diamond(100)-(2×1) with H on both atoms of every dimer, one each, etch step (*C)2(*CH)CH + Cl(g) → (*C)2(*CH)C• + HCl(g) (Cl• taking H), 1.01 nm² slab cell
functional: HSE06-D3(BJ)//r2SCAN+rVV10 with a ωB97M-V cluster correction
remark: not checked against measurements; without the halogen atom's spin-orbit coupling
ΔE_rxn (separated reactants → separated products): 0.19 eV

non-crystalline GeSe2, one CO2 molecule, most stable site in a single supercell, center 1.73 Å from the nearest unperturbed host atom, shortest guest–host distance d(O–Se) = 3.04 Å
functional: r2SCAN on r2SCAN+rVV10 geometries
remark: not checked against measurements; a learned potential made the glass; counted from a lower form of the glass
ΔE_sol (free gas → dissolved state, negative if exothermic): -0.15 eV

CF2 adsorbed on bare amorphous Al2O3, coverage 0.90 per nm², reacted: split into CF (on Al and O) and F (on Al), 1 C-F bond opened
functional: ωB97M-V//r2SCAN+rVV10
remark: not checked against measurements; one small patch, and a learned potential made the glass; other products may be lower
reactive adsorption energy from the gas (negative if exothermic): -3.36 eV

(101) surface of α-cristobalite SiO2 with 4.9 Q³ silanols per nm², reaction Ge-O-H* + GaMe3 → Ge-O-GaMe2* + CH4 (next cycle's ligand exchange; following O-H* + GeCl4 → O-GeCl3* + HCl and then O-GeCl3* + H2O → O-GeCl2(OH)* + HCl and then O-GeCl2(OH)* + H2O → O-GeCl(OH)2* + HCl and then O-GeCl(OH)2* + H2O → O-Ge(OH)3* + HCl; the grafted Ge is bonded to one O of the surface), A_cell = 1.63 nm²
functional: r2SCAN+rVV10
final-state Ga–O bond length (new bond): 1.82 angstrom